DFT results

Calculations on a surface Hf atom (bonded to 6 O, and to N of the adsorbate; 1.5 Å below the adsorbate-free surface's top heavy atom) beside the adsorbed product of the step O-H* + Ta(NMe2)5 → O-Ta(NMe2)4* + HNMe2 on amorphous HfO2 with 6.7 OH per nm² (coverage 0.84 per nm²) with PBEsol ΔSCF on r2SCAN+rVV10 geometries (remark: its lab check passed, but had no case like this; one small patch, and a learned potential made the glass; the product may have lower forms; less sure for a transition metal in a compound) yield a core-level Hf 4f7/2 binding-energy shift (relative to the substrate's own line) of 0.43 eV. With rev-vdW-DF2, we obtain for Ni(PF3)4* → Ni(PF3)3* + PF3* on the (111) face of NiSi, Ni/Si-terminated, with 3.9 I nm⁻² preadsorbed (A = 1.54 nm²) (remark: this method missed its lab check on clean surfaces' barriers) an activation barrier from the adsorbed reactant of 1.08 eV and an energy of the transition state relative to the gas-phase reactant of 0.54 eV. With r2SCAN, we obtain for an added Al atom (bonded to 1 O at 1.83 Å and 4 N at 2.06 to 2.17 Å; in the electrode's outer plane) at Al on Ti's site (in the electrode's outer plane) in a stack of O-enriched TiN(001)/monoclinic HfO2(010)/TiN(001) heterostructure (O excess of 7.5 nm⁻²) (remark: one small model of the interface) a Bader charge of Al (ground state) of 2.54 e. Calculations on the dissociation of adsorbed N2H4 into adsorbed NH2NH and H on Ru(10-15) with 1.8 preadsorbed ethylbenzene molecules per nm² (1.69 nm² cell, PhEt: ethylbenzene) with RPBE//rev-vdW-DF2 (remark: any barrier to entering the layer is left out) yield an energy of the transition state relative to the gas-phase reactant of 0.02 eV. Calculations on Cd on Ga's site next to Fe on Ga's site in wurtzite GaN [P63mc] (charge 0, spin 2, about C1 symmetry, nucleus: Ga with 4 N at 1.93 to 1.99 Å, 3.17 Å from the atom with the most spin) with HSE06 (remark: the isotropic part lacks core polarization) yield a principal ⁶⁹Ga hyperfine value (smallest in size) of 11.9 MHz, a principal ⁶⁹Ga hyperfine value (middle in size) of 12.2 MHz and a principal ⁶⁹Ga hyperfine value (largest in size) of 13.2 MHz. Calculations on atomic B on the W(100) surface (1.2 B atoms/nm², most stable site) with BEEF-vdW on rescaled rev-vdW-DF2 geometries (remark: the same calculation in rev-vdW-DF2 missed its lab check on pure metals) yield an adsorption energy (B taken from gaseous BH3 minus 3/2 H2, negative if exothermic) of -2.30 eV. With r2SCAN, we obtain for NaCl (sodium chloride) [Fm-3m] (fully relaxed (111)[11-2] shear deformation) a true shear stress (at 21% shear strain) of 3.81 GPa and a true shear stress (at 24.5% shear strain) of 4.26 GPa. Calculations on gaseous Fe(C6H6)(C4H6) (name: (benzene)(butadiene)iron) with ωB97X-D3(BJ) yield a zero-point energy of 5.268 eV. With PBEsol on r2SCAN geometries, we obtain for Sc diffusion by exchange with a vacancy in Ni2Si (dinickel silicide) [Pnma] (Ni sublattice, paired with V_Ni, lattice parameters b < a < c, rich limits at the elemental references or the onset of spontaneous vacancy formation, other compounds not considered) (remark: the same calculation in r2SCAN missed its lab check; diffusion in real samples may be far faster) an activation energy of diffusion with equilibrium vacancies (Ni-rich) of 2.77 eV and an activation energy of diffusion with equilibrium vacancies (Si-rich) of 1.83 eV. Calculations on C on B's site next to C on N's site in BN [F-43m] (charge +1, spin 1/2, about Cs symmetry, nucleus: C with 1 C at 1.50 Å and 3 B at 1.59 to 1.72 Å, part of the defect and with the most spin) with HSE06 yield an isotropic ¹³C hyperfine coupling a of 15.9 MHz, an axial ¹³C hyperfine coupling b (A∥ = a + 2b) of 37.9 MHz, a net spin on the atom (in its Voronoi cell) of 0.315 electrons, a net s spin on the atom (in its PAW sphere) of 0.009 electrons and a net p spin on the atom (in its PAW sphere) of 0.209 electrons. Calculations on an interstitial W atom in cubic lanthanum oxide [Ia-3] (each chemical potential set to the energy per atom of the pure element) with HSE06 (remark: a lower state may be missing; a hybrid suits this metal reservoir poorly; not checked against measurements) yield a formation energy with Fermi level in mid gap of 2.40 eV, a most stable charge with Fermi level in mid gap of 4 e, a formation energy with Fermi level at valence band top (charge +5) of -9.91 eV, a formation energy with Fermi level at valence band top (charge +4) of -7.49 eV, a formation energy with Fermi level at valence band top (charge +3) of -4.95 eV and a formation energy with Fermi level at valence band top (charge +2) of -1.54 eV. With PBEsol ΔSCF on r2SCAN+rVV10 geometries, we obtain for a Pt atom (bonded to 8 C) of intact adsorbed Pt(MeCp)Me3 on hydroxylated monoclinic ZrO2(-111), with 4.5 bridging OH per nm² (coverage 0.75 per nm²) (remark: its lab check passed, but had no case like this; its calibration, in a metal, may not carry over; less sure for a transition metal in a compound) a core-level Pt 4f7/2 binding energy (from the vacuum level of the adsorbate-free surface, calibrated to one measured line) of 78.03 eV.